We ran r²SCAN on r²SCAN+rVV10 geometries on Si substituting for Hf at the 180° domain wall on (010) in ferroelectric orthorhombic (Pca2_1) Hf₀.₅Zr₀.₅O₂ (with tetragonal displacements inverted across the wall and no slip of the polar layers, giving local Pbca order, alternating cation planes normal to c, charge state 0, defect occupying (0, 0, 0) in reduced coordinates of the nonpolar parent, 53 Å² of wall per defect) (remark: not checked against measurements) and found that its trapping energy of the defect at the domain wall, positive if attractive is 0.013 eV and its absolute energy difference between the two domains is 0.000 eV. When the reaction Si-N + HF → Si-F + H-N of one molecule with one Si-N bond in Si-rich hydrogenated amorphous silicon nitride (a-SiN:H, 13 at.% H, Si₅₂N₅₆H₁₆ supercell) (one representative 1.75 Å bond, attacked Si coordinated by 1 H and 3 N, leaving N by 3 Si at 108° and 125° to that bond) is calculated with r²SCAN+rVV10 (remark: the glass is a bond-switching model), the change in zero-point energy on forming the prereaction complex from the gas-phase molecule and the empty glass is 0.07 eV. When paired Zr and Al vacancies in AlZr [Cmcm] is calculated with r2SCAN (remark: this method missed its lab check on diffusion in compounds; uses lower magnetic states in which it wasn't relaxed), the effective E_f of the defect in stoichiometric material at 300 °C is 4.50 eV. When Cu in place of one Zr atom 4.6 Å below the Si-terminated ZrSi2(021) surface (axes c < a < b, Cu relaxes off the site) is calculated with r²SCAN+rVV10 on rescaled rev-vdW-DF2 geometries (remark: the same calculation in rev-vdW-DF2 missed its lab check on pure metals), the E_sub (Cu replacing Zr, solid Cu and Zr as references) is 4.17 eV. When a Pd interstitial in zirconia [P4₂/nmc] is calculated with HSE06 (remark: a lower state may be missing; this method missed its lab check on levels), the emission linewidth at 300 K for hole capture by the +1 charge state is 0.75 eV. When gaseous SnCl3(OMe)⁻ (doublet, anion of: trichloro(methoxo)tin) is calculated with ωB97X-D3(BJ), the maximum Hirshfeld atomic spin population for Cl is 0.21 and the Hirshfeld spin population on the methoxy ligand is 0.04. When the reaction Si-O + NH3 → Si-NH2 + H-O of one molecule with one Si-O bond in amorphous Al2SiO5 (at one 1.61 Å bond picked for a low transition state, with the attacked Si bonded to 4 O, and the leaving O to 1 Si and 1 Al at an angle of 122° to the bond, with the molecule beside it, before it reacts) is calculated with r²SCAN+rVV10 (remark: a learned potential made the glass; other bonds change too), the net Bader charge of the silicon atom under attack is 3.23 e, the Bader effective charge of the departing O atom is -1.62 e, the Bader effective charge of the N atom originating from the molecule is -1.40 e and the Bader charge of the transferred hydrogen is 0.46 e. We ran BEEF-vdW on rescaled rev-vdW-DF2 geometries on substitutional S at the Rh site 0.2 Å below the Al/Rh-terminated RhAl(110) surface (S moves off-site on relaxation) (remark: the same calculation in rev-vdW-DF2 missed its lab check on pure metals; metastable, as the impurity lies lower away from the site) and found that its substitutional formation energy E_f (μ_S from gaseous H₂S minus H₂, μ_Rh from bulk solid Rh) is 0.51 eV and its E_segr from a like site at 4.3 Å depth to this site (negative if exothermic) is -3.36 eV. When the second transition state for In–Sb bond cleavage in InCl₂(H₂O)-SbH₂ (InSb cluster model) by H₃PO₄ in aqueous solution (3 further explicit waters, etchant at 1 mol/L, a path on which the metal first binds the new group; at this point: 2 H transfers) is calculated with ωB97M-V/SMD//B3LYP-D4, the In(central)–Sb(leaving) Wiberg index is 0.83, the IAO partial charge of the central In is 1.06 e and the IAO atomic charge on the departing Sb atom is 0.50 e. When the gas-phase dissociative ionization e⁻ + In(C5Me5)Me2 → InMe2 + C5Me5⁺ + 2 e⁻ is calculated with ωB97M-V//ωB97X-D3(BJ) (remark: not checked against measurements), the Eth (thermochemical, 0 K) is 9.14 eV. We ran HSE06 on r²SCAN geometries on an O atom (neighbours Ga at 1.80 Å (which has 4 O), Ga at 1.97 Å (5 O), In at 2.16 Å (6 O), In at 2.30 Å (5 O); 2.64 Å from the defect) at interstitial H (charge -1; as H on metal; nearest metals In at 1.9 Å, In at 1.9 Å, Ga at 2.7 Å, Ga at 2.8 Å and Ga at 3.3 Å) in a-In-Ga-O (cation ratio In:Ga = 1:2) (remark: such values missed their lab check; a learned potential made the glass; usually not the lowest form at this charge; the sign means little, as η is near 1) and found that its C_Q (e²qQ/h) of ¹⁷O is 2.89 MHz and its quadrupolar asymmetry parameter ηQ is 0.88. We ran r²SCAN-D4//ωB97X-D3(BJ) on gaseous RhBr4 (name: rhodium tetrabromide) (remark: not checked against measurements; a ground state's spin is unsure) and found that its adiabatic electron affinity (EA_a) is 4.21 eV and its vertical detachment energy of the anion is 4.33 eV. When cobalt substituted for silicon at the coincidence interface between silicon-terminated CoSi₂(111) and titanium (0001) (one antisite atom per 0.86 nm², matched at 7:12 surface cells, rotated by 10.9°, Ti strained by -2.2% and -2.2%) is calculated with RPBE (remark: the same calculation in r2SCAN missed its lab check; an idealized interface, with no sites tried inside the Ti; the partner has distorted; the interface was relaxed in a higher electronic state; the conductor would break within itself first), the Rice–Wang ΔW_sep per antisite atom, antisite on the CoSi₂ fracture surface (negative = embrittling) is -0.90 eV. When interstitial C near the interfaces of SiO₂ on 4H-SiC(0001) and (000-1) (Si face ((0001)) of 4H-SiC under SiO₂, 0.5 Å into the 4H-SiC from interface 1, q = +2: bonded to 2 C + 1 Si, q = -2: bonded to 1 C + 3 Si) is calculated with HISS (remark: one site in one model; the same calculation in HSE06 missed its lab check), the (+2/+1) charge transition level above the VBM of 4H-SiC is 0.93 eV and the (+1/0) charge transition level above the VBM of 4H-SiC is 1.48 eV. When MoCl5 adsorbed on Si(100)-(2×1), with one NH2 and one H on each dimer, and every NH2 on the same side of the row (coverage 0.85 per nm², intact) is calculated with ωB97M-V//r²SCAN+rVV10 (remark: not checked against measurements; partly dissociated, with a bond stretched by over 18%; a bond of the surface opens), the adsorption energy, defined as E(adsorbate/surface) − E(surface) − E(free adsorbate) is -2.65 eV. We ran ωB97M-V//r²SCAN+rVV10 on the reaction SiH2Cl2(g) → SiHCl2* + H* (dissociative adsorption) at two neighbouring top atoms (bare Si and bare Si) on 4H-SiC(0001) that is otherwise covered with H (cell cross-section 0.98 nm² parallel to the surface) (remark: not checked against measurements; its electronic state is in doubt) and found that its reaction energy relative to the separated reactants is -3.28 eV. When the reaction CH₃CO* + O* → CH₂CO* + OH* on the Mo(110) surface is calculated with harmonic transition-state theory on rev-vdW-DF2 (remark: this method missed its lab check on barriers), the 200 °C forward rate constant per site at unit coverages, log10(k/s⁻¹) is -1.4, the 300 °C forward rate constant per site at unit coverages, log10(k/s⁻¹) is 1.0, the 400 °C forward rate constant per site at unit coverages, log10(k/s⁻¹) is 2.7 and the log10 of the site-normalized backward rate constant in s⁻¹ at unit coverages, 300 °C is 9.2. We ran r²SCAN ΔSCF on r²SCAN+rVV10 geometries on a C atom (bonded to O and 2 C) of intact adsorbed hexafluoroacetylacetone (enol) on monoclinic HfO₂(1̄11) hydroxylated to 2.3 bridged and 2.3 terminal OH groups/nm² (surface coverage 0.76 nm⁻²) (remark: not checked against measurements; at best metastable, as a reacted form is lower; a bond of the surface opens) and found that its XPS chemical shift of C 1s referenced to C bound to O and 2 C in gaseous Hhfac, with bond lengths to heavy atoms of 1.23, 1.43 and 1.54 Å is -2.30 eV, its initial-state part of the C 1s shift (relative to C bonded to O and 2 C in gaseous Hhfac, 1.23, 1.43 and 1.54 Å from its heavy neighbours) is -0.93 eV and its final-state (screening) part of the C 1s shift (relative to C bonded to O and 2 C in gaseous Hhfac, 1.23, 1.43 and 1.54 Å from its heavy neighbours) is -1.37 eV. When diffusion of interstitial C in θ-tantalum nitride (path: the lowest for long-range travel) is calculated with r2SCAN (remark: a rival form or path lies close; not checked against measurements), the minimum eigenvalue of ΔPij = Pij(saddle) − ⟨Pij(ground state)⟩, averaged over orientations, P being the elastic dipole tensor (positive for expansion) is -21.1 eV, the middle principal value of the elastic dipole difference between the transition state and the orientational average of the ground state, positive for expansion is 1.2 eV and the max. principal value of the migration dipole tensor, transition state minus orientational average of the ground state (> 0 for expansion) is 10.1 eV. We ran transition-state theory on ωB97M-V//r²SCAN+rVV10 on bis(ethylcyclopentadienyl)ruthenium adsorbed on a full inhibitor layer of methanesulfonic acid (bound by MeSO3H + OH* → CH3SO3* + H2O; 3.4 per nm²), less one molecule per cell, on amorphous SiO2 with 4.1 OH per nm² (1.45 nm² cell, gas at 10 Pa) (remark: not checked against measurements; one patch of a glass that a learned potential made; the slab has a lower form; with estimated vibrations) and found that its lg θeq for molecular adsorption at 250 °C, with no reactions considered is -5.9. We ran PBE0-D3(BJ)//ωB97X-D3(BJ) on Si(O)H⁻ formation by electron attachment to gas-phase Si(O)H₂ with loss of a neutral hydrogen atom (remark: not checked against measurements) and found that its Eth (thermochemical, 0 K) is 1.44 eV. When interstitial O in α-Al2O3 [R-3c] (net spin 1 μB at charge -1 and 0 μB at charge -2) is calculated with HSE06 (remark: one charge is never the lowest (negative U)), the mass-weighted lattice relaxation ΔQ between the -1 and -2 charge states is 3.46 amu^½ Å and the largest atomic displacement between the -1 and -2 charge states is 0.36 angstrom. We ran ωB97M-V//ωB97X-D3(BJ) on gaseous GaCpCl2 (name: dichloro(cyclopentadienyl)gallium) and found that its cation relaxation energy (E_rearranged − E_neutral geometry) is -0.73 eV. When a pair of neutral Ge and Ta atoms in vacuum (sign convention: + for a positive Ta end, state: lowest found) is calculated with scalar-relativistic r²SCAN, the dipole at 0.35 Å internuclear separation is -1.09 D, the dipole at 0.4 Å internuclear separation is 0.14 D, the dipole at 0.45 Å internuclear separation is 1.10 D, the dipole at 0.5 Å internuclear separation is 2.24 D, the dipole at 0.6 Å internuclear separation is 5.52 D and the dipole at 0.7 Å internuclear separation is 4.90 D. We ran PBE0-D3(BJ)//ωB97X-D3(BJ) on the gas-phase dissociative electron attachment e⁻ + ZrCl2(NMe2) → ZrCl2⁻ + NMe2 (remark: not checked against measurements) and found that its Eth (thermochemical, 0 K) is 2.75 eV. When a free-standing (001) film of 6 cation layers cut from tetragonal (P42/nmc) Hf0.5Zr0.5O2 (indexed on a 3.6 × 3.6 × 5.2 Å cell, Hf and Zr in alternate planes, bare) is calculated with r²SCAN+rVV10 (remark: not checked against measurements), the cation interlayer distance d_1,2, counted from the surface and averaged over the two sides of the slab is 2.639 angstrom, the cation interlayer distance d_2,3, counted from the surface and averaged over the two sides of the slab is 2.614 angstrom and the cation interlayer distance d_3,4, counted from the surface and averaged over the two sides of the slab is 2.605 angstrom. When an N vacancy near the interface of Si3N4 on the polar faces of GaN (4.0 Å into the amorphous Si3N4 from interface 2, the N face, (000-1), of GaN against Si3N4, at a site bonded to 3 Si) is calculated with r2SCAN (remark: one site in one model; not converged with the cell's size; the same calculation in HSE06 missed its lab check), the U_eff = E(q+1) + E(q−1) − 2E(q) at q = +2 is -1.03 eV. We ran r2SCAN on an O atom (bonded to 2 In and 1 Ga; 3.32 Å from the defect) at an O vacancy holding one H (charge +1; as H on metal; the missing O was bonded to 3 In and 1 Ga; nearest metals Ga at 2.1 Å, In at 2.2 Å, In at 2.3 Å, In at 2.6 Å and Zn at 3.6 Å) in amorphous oxide with a metal composition of In:Ga:Zn = 3:2:1 (remark: such values missed their lab check; a learned potential made the glass) and found that its C_Q (e²qQ/h) of ¹⁷O is 5.70 MHz and its quadrupolar asymmetry parameter ηQ is 0.40. We ran ωB97M-V//ωB97X-D3(BJ) on the reaction ZrClBr⁺(g) → ZrCl(g) + Br⁺(g) (remark: not checked against measurements; a ground state's spin is unsure) and found that its 0 K dissociation energy is 9.16 eV. When hydrogen atom transfer from adsorbed 1,3-cyclohexadiene to the Rh(111) surface to leave the adsorbed CH₂CHCHCHCHCH ring (chd: 1,3-cyclohexadiene) is calculated with optB88-vdW//rev-vdW-DF2 (remark: not checked against measurements), the reaction energy at infinite separation of the adsorbed species is -0.52 eV. When an O atom (bonded to 1 In and 3 Zn at 1.94 to 2.25 Å) in amorphous oxide with a metal composition of In:Ga:Zn = 1:1:2 (no defects, quench #1) is calculated with r²SCAN with semicore states (remark: such values missed their lab check; a learned potential made the glass), the C_Q (e²qQ/h) of ¹⁷O is 0.92 MHz. When a single Ir adatom on Ir(111) with 25% of the surface-layer atoms replaced by Ga is calculated with PBEsol (remark: the same calculation in r2SCAN+rVV10 missed its lab check on metal adatoms; the added element's arrangement is assumed), the adsorption energy relative to the free atom (negative = bound) is -6.292 eV.